Calculated properties

Q: What does DFT-r2SCAN give for Pd9PtCu2 in P4/mmm?
A: The electron occupation of the 4d subshell per palladium atom is 9.3, the band center ε_4d − EF of occupied Pd states is -2.65 eV, the electron occupation of the 5d subshell per platinum atom is 9.0, the band center ε_5d − EF of occupied Pt states is -2.90 eV, the electron occupation of the 3d subshell per copper atom is 9.8 and the band center ε_3d − EF of occupied Cu states is -2.01 eV.

Task: estimate the DFT-r2SCAN result for rocksalt NpS.
Answer: electron occupation of the 6d subshell per neptunium atom 2.3, electron occupation of the 5f subshell per neptunium atom 4.2, band center ε_5f − EF of occupied Np states -1.22 eV, electron occupation of the 3p subshell per sulfur atom 4.3 and band center ε_3p − EF of occupied S states -5.05 eV

Q: What does DFT-r2SCAN give for Rb2Cr2O7 in C2/c?
A: The electron occupation of the 4p subshell per rubidium atom is 6.0, the normalized first moment of the occupied Rb 4p projected density of states about the VBM is -7.86 eV, the electron occupation of the 3d subshell per chromium atom is 3.9, the normalized first moment of the occupied Cr 3d projected density of states about the VBM is -3.32 eV, the electron occupation of the 2p subshell per oxygen atom is 4.7 and the normalized first moment of the occupied O 2p projected density of states about the VBM is -1.81 eV.

Task: estimate the DFT-r2SCAN result for RbK2CuF8 in P2/m.
Answer: electron occupation of the 4p subshell per rubidium atom 6.0, normalized first moment of the occupied Rb 4p projected density of states about the VBM -6.92 eV, electron occupation of the 3p subshell per potassium atom 6.0, normalized first moment of the occupied K 3p projected density of states about the VBM -9.56 eV, electron occupation of the 3d subshell per copper atom 8.6 and normalized first moment of the occupied Cu 3d projected density of states about the VBM -4.18 eV